Calculated properties

CaPt4Ga6 (space group P-6m2), Ni at the Pt position (Ni(Pt)) (10-fold site), 1 in every 12 substituted; DFT-PBEsol; energy of substitution: 0.90 eV
Ga5Al3N6P2 (space group Cm), C substituting for P (next to 3 Al and 1 Ga), 1 in 4; DFT-r2SCAN; energy of substitution: 0.19 eV
Ba4LaRu3O12 (space group R-3m), Mo substituting for Ru (site 1 of 2), 1 in 6; DFT-PBEsol (remark: not the ground state); energy of substitution: -3.26 eV
pentatantalum trisilicide (Ta5Si3) (space group Fmmm), Co at the Si position (Co(Si)) (site 1 of 3), 1 in every 12 substituted; DFT-HSE06 (remark: doubtful); energy of substitution: 2.46 eV